Simulation summary

SnF2O3S2 [P3_121] by HSE06+D3(BJ) => computed smallest direct gap 1.322 eV
Pt2FeNi2Si2 [C2/m], two-up, one-down spin sequence by DFT-LDA (remark: doubtful) => ΔE vs. the FM-start solution 17.43 meV per Fe atom
BaIn6Si2 [P4/mmm] by AM05 => DOS within ~0.2 eV of EF 0.501 states/eV per atom
Zn3Cd5Se4Te4 [Cm] by PET-OMat-S (machine-learned potential) (remark: without LO-TO splitting) => maximum zone-center phonon frequency (no LO-TO splitting) 190 1/cm
CaCu2Al [P6_3/mmc] by PET-OMAD-S (machine-learned potential) => enthalpy of formation -0.24 eV per atom
VTi2Si2C5 [P3m1], fixed NbTi2Si2C5 cell by GGA-PBEsol => DOS within ~0.2 eV of EF 0.530 states/eV per atom, spin polarization near EF 23.23 %, arithmetic mean of the Voigt and Reuss shear moduli 67.21 GPa, Hill-averaged Young's modulus 176.6 GPa, single-crystal elastic constant C11 295.2 GPa, single-crystal elastic constant C12 99.43 GPa
C6H16Al2Cl4N2 [P-1], +1% [010] uniaxial strain, lateral dimensions fixed by HSE06+BSE => Eb (lowest direct exciton) 1.725 eV, excitation energy of the lowest-lying bright excitonic state 5.788 eV, n(589 nm) with excitonic effects 1.689
VCu [Pm-3m] by r2SCAN meta-GGA => enthalpy of formation 0.29 eV per atom
C2H6Hg2O6S2 [C2/c], at 6 GPa by r²SCAN+D3(BJ) => average volume per atom 10.3 Å³/atom
HfFeHg4 [F-43m] by r2SCAN meta-GGA => enthalpy of formation 0.58 eV per atom
Mn2CoSi [F-43m] by GGA-PBEsol (remark: doubtful: a reported test of magnetic order or of stability may not show what is said of it) => enthalpy of formation -0.43 eV per atom
α-Li3N, (0001)-plane biaxial strain: +2.4% by DFT-LDA (remark: doubtful) => effective mass of electrons 0.32 m_0
C2H6Cl5SeTa [Cmc21], +2% biaxial strain in the (001) plane, other dimensions held by rVV10 => hole effective mass (harmonic mean over directions) 4.083 m_0, strain energy per atom 1.109 meV/atom, average in-plane normal stress (+ tensile, − compressive) 0.472 GPa
Au2ZnIn3 [Pn-3m], fixed Au2Al3Zn cell by rSCAN (remark: doubtful) => DOS within ~0.4 eV of EF 0.313 states/eV per atom
CdS [R3m] by SOGGA => single-crystal elastic constant C33 95.91 GPa, single-crystal elastic constant C44 14.67 GPa, Poisson's ratio (Voigt–Reuss–Hill average) 0.378, polycrystalline longitudinal sound velocity 4.183 km s⁻¹, S-wave velocity of the polycrystalline material 1.855 km s⁻¹, elastic Debye temperature θD 214.5 K [experiment: CdS (P63mc): Debye temperature 215 K (from elastic constants, low-temperature limit, T = 0); CdS (hexagonal, P63mc): Poisson's ratio 0.38 (293 K, polycrystal average from single-crystal data); CdS (hexagonal, point group 6mm, P63mc): longitudinal speed of sound 4500 m/s (single crystal, extensional mode), transverse speed of sound 1800 m/s (single crystal, shear mode)]
LaRhTl4Si2 [P4/mmm] by r²SCAN+SOC => average volume per atom 23.7 Å³/atom
SmAuO3 [Pm-3m] by PET-OMat-S (machine-learned potential) => bulk modulus B 144 GPa
NbNi7 [Fm-3m] by r2SCAN meta-GGA (remark: doubtful) => DOS within ~0.2 eV of EF 0.915 states/eV per atom, spin polarization near EF -70.31 %, largest on-site spin moment 0.959 μB
Ti2PSb [P6_3/mmc], uniaxial strain ε = -1% along [11-20] by LAK => DOS within ~0.2 eV of EF 0.353 states/eV per atom, strain energy per atom 0.911 meV/atom, axial stress under uniaxial loading (tensile positive) -1.599 GPa
alpha-quartz GeO2 [P3_121] by AM05 => computed smallest direct gap 3.107 eV [experiment: band gap 6.6 eV (hexagonal, quartz type)]
SrNi3O4 [Pm-3n] by OFR2 => DOS within ~0.4 eV of EF 0.411 states/eV per atom
Ti3Cu7 [C2/m] by GGA-PBEsol => average Cu-site bond length (12 nearest neighbors) 2.682 Å
NpSbTe [P4/nmm] by DFT-LDA => total magnetic moment per atom 1.22 μB per atom
TaRh [Cmmm] by GGA-PBEsol (remark: doubtful: the average over energy may be far from the value at the Fermi level itself, and can even change the other way) => DOS within ~0.2 eV of EF 0.820 states/eV per atom
Cu4Cd2SnSiS2Se6 [Cm], uniaxial strain ε = +3% along [001] by r2SCAN meta-GGA => strain energy per atom 4.060 meV/atom, axial stress under uniaxial loading (tensile positive) 1.949 GPa
Sc2V2O7 [C2/m], FM by HSEsol => computed bandgap 1.24 eV
CrAu3 [Pm-3m] by r2SCAN meta-GGA => enthalpy of formation -0.06 eV per atom
rhombohedral graphite (C), uniaxial strain ε = +2% along [0001] by r²SCAN+rVV10 => lattice parameter a 2.458 Å, lattice constant c 10.23 Å, mass density 2.237 g cm⁻³, mean NN distance 1.419 Å, min. C–1NN distance 1.419 Å, largest C–ligand distance in the first coordination shell 1.419 Å [experiment: unstrained C (graphite, P63/mmc): density 2.2 g/cm³ (single crystal); unstrained C (graphite, rhombohedral, R-3m): a = 2.46, c = 10.06 Å]
MgBeZn2Se4 [I-42m] by MACE-MPA-0 (machine-learned potential) => single-crystal elastic constant C44 37.46 GPa, Poisson's ratio (Voigt–Reuss–Hill average) 0.299, polycrystalline longitudinal sound velocity 4.644 km s⁻¹, S-wave velocity of the polycrystalline material 2.487 km s⁻¹, elastic Debye temperature θD 291.8 K
MnFe4Pt3Ni4 [Pmmm] by optB88-vdW => total magnetic moment per atom 1.53 μB per atom
SrSe2 [C2/c] by r2SCAN meta-GGA => elastic Debye temperature θD 210.8 K
KScBi2O6 [R3] by r2SCAN meta-GGA => lowest optical phonon frequency at Γ (imaginary shown as negative) 110.0 1/cm